Calculated properties

crystal, case, theory, remark, binding energy E_b of the hafnium 4f7/2 level with respect to the vacuum level of the surface without adsorbates (calibrated to one measured line) [eV]
bare monoclinic HfO2(001), "surface Hf atom (bonded to 6 O; 0.9 Å below the adsorbate-free surface's top heavy atom) beside reacted SiMe3(NHSiMe3) (split into C3H10NSi (on Hf) and C3H9Si (on O)), coverage 0.95 per nm²", r²SCAN ΔSCF on r²SCAN+rVV10 geometries, "its lab check passed, but had no case like this; the surface is metastable, as it has a lower form; its calibration, in a metal, may not carry over; other products may be lower; less sure for a transition metal in a compound", 21.96